DFT results

Calculations on a V_Si defect in the near-interface region of SiO₂-on-Si₀.₇₅Ge₀.₂₅(110) with Si₀.₇₅Ge₀.₂₅ pseudomorphically strained to Si (at a depth of 2.9 Å in the Si₀.₇₅Ge₀.₂₅ from interface 1) with HSE06 hybrid DFT (remark: one site in one model; one charge is only metastable; includes a wider rearrangement of the stack; its rebonding leaves an atom further out short of a bond; this method missed its lab check) yield an energy of the +1/0 transition level relative to the valence-band edge of Si₀.₇₅Ge₀.₂₅ of -0.21 eV.